Calculated properties

the Bi$_2$O$_2$S (0 0 1) surface [Pnnm] (9.5 Å thin film) was studied in MS2, where its electron affinity equals 4.19 eV.

Within optB88-vdW, Sr$_2$MnO$_3$F [P4/nmm] (remark: not the ground state; doubtful: it includes the strain energy of another functional's geometry) is found to have a formation energy of -3.08 eV/atom.

A substitutional phosphorus impurity at the selenium site (P$_{Se}$) in wurtzite MgSe (1-in-24 replacement) was studied in DFT-PBEsol, where its substitution energy equals 3.02 eV.

Within SevenNet-0 (machine-learned potential), a substitutional nitrogen impurity at the carbon site (N$_{C}$) in Ti$_3$TaC [C2/m] (1-in-6 replacement) is found to have a substitution energy of -2.07 eV.

A substitutional tantalum impurity at the yttrium site (Ta$_{Y}$) in ThSi2-type YSi$_2$ (1-in-10 replacement) was studied in DFT-PBEsol, where its lattice constant a equals 3.845 Å, its lattice constant c equals 14.91 Å, its mean distance from the doped site to its 12 nearest neighbours equals 2.983 Å and its change in volume per atom equals -1.708 %.

La substituting for Hf (site 1 of 2) in Hf2GeSiO8 [C2] (1 in 4) was studied in DFT-PBEsol (remark: doubtful: it relaxed to a cell whose proportions differ from the given one's by over 8%), where its net spin moment of the cell equals 0.998 μB and its largest spin moment on one atom equals 0.122 μB.

Within optB88-vdW, SnPt$_2$Se$_6$ [P$\bar{3}$1m] is found to have a formation energy of -0.37 eV/atom.

ordered Mg$_{0.5}$Zn$_{0.5}$Se [Cmmm] was studied in DFT-r2SCAN, where its volume equals 25.6 Å³/atom.

The neutral barium vacancy (V$_{Ba}$) in BaMg$_5$Ga$_2$ [Immm] (32-atom supercell, referenced to the pure elements) was studied in DFT-r2SCAN, where its formation energy equals 3.13 eV.

CaZn$_3$Ta$_4$N$_4$O$_8$ [P$\bar{4}$2m] was studied in DFT-r2SCAN, where its electron effective mass equals 0.23 m_e.

A substitutional arsenic impurity at the selenium site (As$_{Se}$) (site 5 of 5) in ZrSSe [P3m1] (1-in-15 replacement) was studied in MS0, where its calculated gap between filled and empty levels equals 0.000 eV.

Neutral carbon in an interstitial position (C$_{i}$) in Ta$_3$W$_{13}$ [Amm2] (cell size N$_{atoms}$ = 32) was studied in HSE12s, where its density of states within about 0.4 eV of the Fermi level equals 0.301 states/eV per atom.

Cd substituting for Zn in SrMgZn [P-6m2] (1 in 12) was studied in PET-MAD-S 1.6 (machine-learned potential), where its substitution energy equals -0.27 eV.

Within DFT-r2SCAN, a substitutional sulfur impurity at the phosphorus site (S$_{P}$) (site 4 of 4) in B$_3$P$_2$Sb [P3m1] (1-in-16 replacement) is found to have a lattice constant a of 3.395 Å, a lattice constant c of 16.57 Å, a mean distance from the doped site to its 4 nearest neighbours of 2.113 Å and a change in volume per atom of 0.184 %.

Pd$_2$PtB$_2$ [C2] was studied in DFT-HSE06, where its calculated band gap equals 0.00 eV.

Within OFR2, La$_4$BiAsPTe [P2/m] is found to have a density of states within about 0.4 eV of the Fermi level of 0.351 states/eV per atom.